First-principles data

Compound	System	Method	Remark	Result
elementary step *HCOOH → *COOH + *H on Ir(111) in the presence of 1.9 adsorbed MeCp per nm²	periodic surface cell of 1.61 square nanometres	harmonic transition-state theory on rev-vdW-DF2	this method missed its lab check on clean surfaces' barriers; any barrier to entering the layer is left out	log10 of the reaction probability per collision from the gas (300 °C, if the layer doesn't block it) -2.6
reaction Rh(MeCp)(chd)* → Rh(cyclo[CH2CHCHCHCHCH])(MeCp)* + H* on Rh(211) precovered with 7.3 CO per nm²	1.78 nm² cell, chd: 1,3-cyclohexadiene	harmonic transition-state theory on RPBE//rev-vdW-DF2	the barrier may be too low, as DFT didn't follow the whole path; may be too fast, as any rise to the separated fragments isn't counted	log10 of the reaction probability per collision from the gas (300 °C, if the layer doesn't block it) -21.3
Ru(cymene)(chd)* → Ru(cyclo[C(C(CH₃)₂)CHCHC(CH₃)CHCH])(chd)* + H* on Ru(0001) with 5.7 CO/nm² preadsorbed	1.59 nm² cell, chd: 1,3-cyclohexadiene, cymene: p-cymene	harmonic transition-state theory on RPBE//rev-vdW-DF2	any barrier to entering the layer is left out; may be too fast, as any rise to the separated fragments isn't counted	log10 of the reaction probability per collision from the gas (300 °C, if the layer doesn't block it) -29.5
elementary step MoOCl₄* → MoCl₄* + O* on Al-covered Mo(321) with 5.4 preadsorbed Al atoms per nm²	periodic surface cell of 1.11 square nanometres	harmonic transition-state theory on optB88-vdW//rev-vdW-DF2	the same calculation in rev-vdW-DF2 missed its lab check on clean surfaces' barriers; may be too fast, as any rise to the separated fragments isn't counted	log10 of the reaction probability per collision from the gas (300 °C) 0.0